Calculated properties

HSE06 gives ordered In0.5Ga0.5P0.75As0.25 (space group Pm, monoclinic) a calculated widest gap near the Fermi level of 1.263 eV and a calculated gap between filled and empty levels of 1.263 eV.
r²SCAN predicts that the RbIrTe2 (11-20) surface (space group R-3m, rhombohedral) (8.2 Å thick) has an ionization potential of 3.4 eV.